First-principles data

Calculations on the band of the antisymmetric C-H stretch of CH3 bonded to O (6 modes per cell) at the reacting site before the step O-Hf(OMe)3* + H2O → O-Hf(OH)(OMe)2* + MeOH (earlier: Hf(OMe)4 monomer binds at O-H and loses OMe as MeOH) on (101) surface of α-cristobalite SiO₂ with 4.9 Q³ silanols/nm² (1.6 nm² cell) with PBEsol (remark: not checked against measurements; rough, from few k-points) yield an integrated IR absorption intensity per cell, summed over both in-plane polarisations of 97 km/mol. Calculations on the F-Sr pair (F_{O}–Sr_{Hf}) in ferroelectric orthorhombic hafnium oxide (charge 0, spin 1/2, on the O site with 3 Hf at a mean 2.10 Å, about C1 symmetry, nucleus: O with 1 O at 2.07 Å, 2 Hf at 2.08 Å and 1 Sr at 2.33 Å, with the most spin) with HSE06 (remark: this charge is never the stable one; the electron may be partly the host's own) yield a ¹⁷O Fermi contact term of -56.0 MHz, an anisotropic part b of the ¹⁷O hyperfine interaction (A∥ = a_iso + 2b) of -96.6 MHz, a ¹⁷O NQCC of -9.94 MHz, a η_EFG of 0.39, a Voronoi spin population of the atom of 0.595 electrons and a local s-channel spin population (PAW-sphere projection) of 0.011 electrons.